Computed values

With DFT (PBEsol), we obtain for the band of the O-H stretch of OH bonded to Hf (the 2nd highest in wavenumber of 3 such; one mode per cell) at the reacting site before the step Hf-O-H* + AlMe3 → Hf-O-AlMe2* + CH4 (earlier: HfCl4 binds at O-H and loses Cl as HCl, then H2O replaces the grafted group's Cl with OH, releasing HCl (three times)) on α-cristobalite SiO2(101) with a single-silanol density of 4.9 nm⁻² (cell area 1.6 nm²) (remark: not checked against measurements; rough, from few k-points) a total in-plane IR intensity per cell (both components added) of 140 km/mol.